amorphous In-Ga-Zn oxide (In:Ga:Zn = 5:1:6), Zn atom (bonded to 4 O; 2.74 Å from the defect) at two interstitial H from a split H2 (charge 0; as one H on metal and a hydroxyl; the metals nearest to either H are Zn at 1.7 Å, Zn at 1.8 Å, In at 2.7 Å, Zn at 2.7 Å and Zn at 2.7 Å)
functional: LAK on r²SCAN geometries
remark: such values missed their lab check; a learned potential made the glass
QCC C_Q for Zn-67: 22.8 MHz

amorphous In-Ga oxide (In:Ga = 1:1), O atom (bonded to 2 In and 1 Ga; 3.79 Å from the defect) at interstitial H (charge -1; as a hydroxyl; nearest metals Ga at 2.4 Å, Ga at 2.6 Å, Ga at 2.6 Å, In at 2.7 Å and In at 3.4 Å)
functional: DFT (r2SCAN)
remark: not checked against measurements; a learned potential made the glass; metals trap two of the electrons, and in HSE06 such forms are almost never as stable as charge +1; without the cell's charged background, about 0.2 eV higher per unit of positive charge; with the core hole its sign may differ
ΔEB(O 1s, initial state) with respect to the pristine-film O average: -0.04 eV
ΔEB(O 1s, initial state) with respect to the same site in the defect-free cell: 0.11 eV

a-InGaZnO (In:Ga:Zn = 1:1:2), Ga atom (neighbours O at 1.83, 1.84 and 1.84 Å; H at 1.63 Å; nearest metal Zn at 3.10 Å; 1.63 Å from the defect) at an O vacancy holding one H (charge +1; as H on metal; the missing O was bonded to 2 Ga and 1 Zn; nearest metals Ga at 1.8 Å, Zn at 2.2 Å, Ga at 2.9 Å, Zn at 3.1 Å and Zn at 3.2 Å)
functional: LAK on r²SCAN geometries
remark: such values missed their lab check; a learned potential made the glass; includes a lasting rearrangement of the glass
gallium-71 quadrupolar coupling C_Q: 6.3 MHz
asymmetry parameter η of the electric field gradient tensor: 0.20

the reaction Pt(MeCp)(CH3)3(g) → Pt(s) + 5 C(s) + 4 CH4(g)
functional: rev-vdW-DF2
remark: this method missed its lab check, putting depositions too far uphill
electronic energy of reaction: -4.86 eV
Gibbs reaction energy at 200 °C, all gases at 1 bar each: -6.52 eV
Gibbs reaction energy at 300 °C, all gases at 1 bar each: -6.84 eV
Gibbs reaction energy at 400 °C, all gases at 1 bar each: -7.13 eV

amorphous In-Zn mixed oxide with a molar In-to-Zn ratio of 1:2, O atom (of a hydroxyl; neighbours Zn at 2.01 Å (which has 5 O), In at 2.16 Å (6 O); H at 0.971 Å; 0.97 Å from the defect) at interstitial H (charge -1; as a hydroxyl; nearest metals Zn at 2.2 Å, In at 2.5 Å, Zn at 2.5 Å, Zn at 2.6 Å and Zn at 2.7 Å)
functional: LAK on r²SCAN geometries
remark: such values missed their lab check; a learned potential made the glass; it may ionize in a larger cell; metals trap two of the electrons, and in HSE06 such forms are almost never as stable as charge +1; includes a lasting rearrangement of the glass
¹⁷O quadrupolar coupling constant C_Q: -6.44 MHz
asymmetry parameter η of the electric field gradient tensor: 0.46

Si(100)-(2×1), with one H on each dimer atom, etch step (*Si)2(*SiH)Si• + Br2(g) → (*Si)2(*SiH)SiBr + Br(g) (the dangling bond taking Br from Br2), 1.18 nm² cell
functional: HSE06-D3(BJ)//r²SCAN+rVV10 with a ωB97M-V cluster correction
remark: not checked against measurements; without the halogen atom's spin-orbit coupling
E_rxn (non-interacting products minus non-interacting reactants): -1.71 eV

α-cristobalite SiO₂(101) with 4.9 single Si-OH groups per nm², reaction O-AlMeCl* + OH → O-AlCl(OH)* + Me (ligand's substitution by a radical; following O-H* + AlMe2Cl → O-AlMeCl* + CH4; the grafted Al is bonded to one O and one OH of the surface), 1.63 nm² cell
functional: transition-state theory on RPBE//r²SCAN+rVV10
remark: not checked against measurements; a barrierless path may exist; the saddle may be that of another motion; the surface has already gained unpaired spins
base-10 logarithm of the rate constant (s⁻¹) at 100 °C, with the adsorbed state as the initial state: 6.5
base-10 logarithm of the rate constant (s⁻¹) at 200 °C, with the adsorbed state as the initial state: 7.5
base-10 logarithm of the rate constant (s⁻¹) at 300 °C, with the adsorbed state as the initial state: 8.1
base-10 logarithm of the rate constant (s⁻¹) at 400 °C, with the adsorbed state as the initial state: 8.5

amorphous Ga-Zn oxide (Ga:Zn = 1:1), Zn atom (neighbours O at 1.88, 1.98 and 2.27 Å; nearest metal Zn at 2.66 Å; 2.97 Å from the defect) with the most spin in its sphere at an O vacancy holding one H (charge 0; as H on metal; the missing O was bonded to 1 Ga and 3 Zn; nearest metals Zn at 1.9 Å, Zn at 2.1 Å, Ga at 2.1 Å, Zn at 3.0 Å and Ga at 3.3 Å)
functional: HSE06 on r²SCAN geometries
remark: a learned potential made the glass; the structure isn't a minimum in HSE06; it may ionize in a larger cell; this form is never the stable one in HSE06
s-orbital spin population in the atom's PAW sphere: 0.135 electrons
p-orbital spin population in the atom's PAW sphere: 0.057 electrons
net spin of d character in the atom's projector augmented-wave sphere: -0.008 electrons

Ge–H bond oxidation in Ge(GeH₃)F₂-H (germanium cluster model) by aqueous peracetic acid (PAA), 3 further explicit waters, etchant at 1 mol/L, multistep oxidation
functional: ωB97M-V/SMD//B3LYP-D4
remark: this method missed its lab check; probably too high, as this functional overestimates saddles with a long O-O bond
ΔG(25 °C) for separated reactants → TS2 (Ge–H and O–O cleavage with H–O formation and H transfer): 126.8 kJ/mol

a-InGaZnO (In:Ga:Zn = 1:4:1), O atom (bonded to 1 In, 1 Ga and 1 Zn; 3.51 Å from the defect) at an O vacancy (charge +2; the missing O was bonded to 2 Ga and 1 Zn; nearest metals Ga at 2.0 Å, Ga at 2.3 Å, Ga at 2.6 Å, Zn at 2.7 Å and In at 3.4 Å)
functional: DFT (r2SCAN)
remark: such values missed their lab check; a learned potential made the glass; includes a lasting rearrangement of the glass
¹⁷O quadrupolar coupling constant C_Q: -3.42 MHz
asymmetry parameter η of the electric field gradient tensor: 0.86

α-Al₂O₃, Si–H complex (Si_Al–Hᵢ), net spin 1 μB at charge -1 and 0 μB at charge -2, in a metastable form at charge -2
functional: DD-r²SCAN
remark: such values missed their lab check
vertical photoionisation energy for electron release from charge state -2: 3.55 eV
classical (Franck-Condon) emission energy for radiative hole capture at charge -2: 6.60 eV

gas-phase ion-pair formation e⁻ + La(NH2)(OEt)2 → La(OEt)2⁺ + NH2⁻ + e⁻
functional: B2GP-PLYP-D3(BJ)//ωB97X-D3(BJ)
remark: not checked against measurements
thermochemical onset at 0 K: 7.90 eV

InMe3 adsorbed on fluorinated MgO(111), with 13.1 bridging F per nm², coverage 1.09 per nm², intact
functional: HSE06-D3//r²SCAN+rVV10
remark: not checked against measurements
ΔE_ads (negative means binding): -0.68 eV

bilayer of MoSSe (S-Mo-Se from the bottom) over MoSSe (Se-Mo-S from the bottom) along the sliding path from AbA BcB to AbA CaC, at -2% biaxial strain, sites lettered from the bottom, anions in capitals
functional: r²SCAN+rVV10
remark: this method missed its lab check
shear soliton width (Frenkel-Kontorova model): 4.27 nm

CoAl [Pm-3m], free-standing 1.91 nm diameter [110] nanowire, 102 atoms per repeat, as Al51Co51
functional: RPBE on rescaled PBEsol geometries
largest atomic moment, m_max: 1.42 μB
minimum local magnetic moment (negative if antiparallel to the largest): -1.29 μB
sum of local magnetic moments per 102-atom cell: 1.99 μB

amorphous Ga-Zn mixed oxide with a molar Ga-to-Zn ratio of 1:2, O atom (bonded to 1 Ga and 3 Zn; 3.48 Å from the defect) at an O vacancy holding two H (charge +2; as one H on metal and a hydroxyl; the missing O was bonded to 1 Ga and 3 Zn; nearest metals Zn at 1.7 Å, Zn at 2.0 Å, Zn at 2.9 Å, Ga at 3.0 Å and Zn at 3.1 Å)
functional: DFT (r2SCAN)
remark: not checked against measurements; a learned potential made the glass; includes a lasting rearrangement of the glass; without the cell's charged background, about 0.2 eV higher per unit of positive charge; with the core hole its sign may differ
ΔEB(O 1s, initial state) with respect to the pristine-film O average: -0.05 eV
ΔEB(O 1s, initial state) with respect to the same site in the defect-free cell: -0.03 eV

aluminum on the silicon site near the interface of SiO₂ on polar-face Al₀.₂₅Ga₀.₇₅N, 5.9 Å into the amorphous SiO2 from interface 1, the metal face, (0001), of Al0.25Ga0.75N against SiO2, at a site bonded to 4 O, Fermi level at the VBM of Al0.25Ga0.75N, against fcc Al and Si
functional: DFT (r2SCAN)
remark: one site in one model; not checked against measurements
E_form(q = 0): 2.41 eV
E_form(q = -1): 2.68 eV

HfZrO₄ [#7], Ti–Y complex (Ti_Hf–Y_Zr), polar orthorhombic phase, Hf and Zr in alternate (001) planes, charge 0, spin 1/2, about C1 symmetry, nucleus: Zr with 7 O at 1.98 to 2.29 Å, 3.15 Å from the atom with the most spin
functional: DD-PBE0 on HSE06 geometries
remark: a lower, rearranged state exists
Voronoi spin population of the atom: -0.006 electrons

amorphous Ga-Zn mixed oxide with a molar Ga-to-Zn ratio of 1:5, O atom (bonded to 1 Ga and 2 Zn; 2.56 Å from the defect) at an O vacancy holding one H (charge -1; as H on metal; the missing O was bonded to 1 Ga and 3 Zn; nearest metals Ga at 1.7 Å, Zn at 1.8 Å, Zn at 2.3 Å, Zn at 2.6 Å and Zn at 3.1 Å)
functional: HSE06 on r²SCAN geometries
remark: such values missed their lab check; a learned potential made the glass; it may ionize in a larger cell; metals trap two of the electrons, and in HSE06 such forms are almost never as stable as charge +1
¹⁷O quadrupolar coupling constant C_Q: 4.53 MHz

vitreous ZnSnO₃, reaction Zn-O + NH3 → Zn-NH2 + H-O of one molecule with one Zn-O bond, at one 1.96 Å bond picked for a low product, with the attacked Zn bonded to 4 O, and the leaving O to 3 Zn and 1 Sn at angles of 98°, 109° and 148° to the bond, in the product
functional: r²SCAN+rVV10
remark: a learned potential made the glass; other bonds change too; the attacked bond doesn't fully break
Bader charge on Zn at the site of attack: 1.28 e
Bader charge of the leaving oxygen: -1.28 e
Bader charge of the nitrogen from the molecule: -1.38 e
net Bader charge on the transferring H: 0.62 e

decomposition of SiH₂I₂* to SiH₂I* + I* over silicon-terminated tetragonal MoSi₂(112) with preadsorbed fluorine (14.5 atoms/nm²), 1.24 nm² cell
functional: harmonic transition-state theory on optB88-vdW//rev-vdW-DF2
remark: the same calculation in rev-vdW-DF2 missed its lab check on clean surfaces' barriers; the layer has a lower arrangement that the search missed; the surface itself rearranges; the layer rearranges into a higher form than its reference, and a lower one may exist; may include a further rebuilding of the surface; only an estimate, as no saddle converged
log10(reaction probability per collision from the gas) at 300 °C, site blocking by the layer ignored: -40.5

single bromine atom on a pristine suspended graphene membrane
functional: transition-state theory on rev-vdW-DF2 on r²SCAN+rVV10 geometries
remark: not checked against measurements; bonds of the sheet break open; the atom probably desorbs more easily than it passes; rough, by a factor of ten or more; no tunnelling
log10 of the rate constant in s⁻¹ for crossing the barrier through the sheet from the landing site at 25 °C: -226.5
log10 of the rate constant in s⁻¹ for crossing the barrier through the sheet from the landing site at 400 °C: -94.1

SrO-terminated (001) face of tetragonal SrTiO₃, bare to begin with, after each of 5.0 O per nm² is replaced by 2 Cl, reaction O(surface) + 2 HCl(g) → 2 Cl(surface) + H2O(g), 1.21 nm² cell
functional: rev-vdW-DF2//r²SCAN+rVV10
remark: not checked against measurements; a rebuilt layer, which a real surface needn't reach
mean differential reaction energy over the range from zero to this coverage: -2.33 eV
average ΔE of reaction over the coverage range from 2.5 per nm² to the present coverage: -1.76 eV

2H-AlN, Pt substituting for Al (Pt_Al), charge 0, spin 3/2, about C3v symmetry
functional: hybrid DFT (HSE06)
summed spin population Σρ(Al): 0.15 electrons
summed spin population Σρ(N): 1.33 electrons
summed spin population Σρ(Pt): 1.52 electrons